Pt$_{3}$Fe$_{2}$Mn (P2/m) was studied in PBE, where its magnetic moment per atom equals 1.77 Bohr magnetons per atom.
FePdNi (Imm2) (-2% uniaxial strain along [010]) was studied in EAM (force field), where its volume per atom equals 12.6 Å^3/atom.
rock-salt GaAs (Fm$\bar{3}$m) was studied in PET-OMat-S (machine-learned potential), where its heat of formation equals 0.00 eV per atom. As measured, GaAs (F-43m) has a formation enthalpy of -71 kJ/mol (298 K).
Cs2MnP2O7 (Cc) was studied in PBE+U, where its magnetic moment per atom equals 0.00 Bohr magnetons per atom.
Within RPBE+D3, ordered In$_{0.5}$Al$_{0.5}$Sb (P$\bar{4}$m2) is found to have a volume per atom of 32.6 Å^3/atom.
Within PBE, Pb2ScTaO6 (Pmm2) is found to have a heat of formation of -2.36 eV per atom.
TaLaBa$_{2}$O$_{6}$ (R$\bar{3}$) was studied in PBEsol, where its volume per atom equals 15.9 Å^3/atom.
Within HSE06@PBE, Al$_{4}$In$_{4}$As$_{7}$Sb (Pm) (+1% isotropic strain within the (001) plane) is found to have a computed smallest valence-to-conduction band gap at the same k-point of 0.876 eV.
Fe$_{3}$Mn$_{3}$HfGe$_{6}$ (P2) was studied in PBEsol, where its shortest Ge–neighbor distance in the first coordination shell equals 2.447 Å and its longest Ge–X distance (X = first-shell neighbor) equals 2.726 Å.
Sn$_{2}$Pd$_{2}$Cu$_{3}$Ag (R3m) (at the lattice parameters of AgCu$_{3}$Ni$_{2}$Sn$_{2}$) was studied in PBE, where its DOS within ~0.2 eV of E$_{F}$ equals 0.304 states/eV per atom.
Ga$_{4}$TeSe$_{2}$S (P3m1) was studied in GW (G0W0@PBE), where its computed smallest valence-to-conduction band gap at the same k-point equals 1.174 eV.
Within PBEsol, Sr2RuNbO6 (I4/m) (-1% biaxial strain in the (001) plane) is found to have a DOS within ~0.2 eV of E$_{F}$ of 0.328 states/eV per atom, a spin polarisation in the vicinity of the Fermi level of -73.40 %, a maximum local spin moment of 0.731 μ_B, a strain energy of 2.724 meV per atom and an average in-plane stress (tensile positive) of -3.537 GPa.
Within AM05, ordered Sn$_{0.25}$Si$_{0.75}$O$_{2}$ (P3m1) is found to have a heat of formation of -2.21 eV per atom.
NbTaLi$_{2}$O$_{6}$ (R3) (pressure: 5 GPa) was studied in HSE06@PBE, where its computed electronic band gap equals 5.94 eV.
Al$_{2}$InAs$_{3}$ (I$\bar{4}$m2) was studied in HSE06, where its computed smallest valence-to-conduction band gap at the same k-point equals 1.828 eV.
rhombohedral NbKO$_{3}$ (R3m) (-0.8% isotropic strain within the (0001) plane) was studied in LDA, where its minimum optical phonon frequency ω$_{min}$ at the Γ point (imaginary modes negative) equals 129.3 cm-1.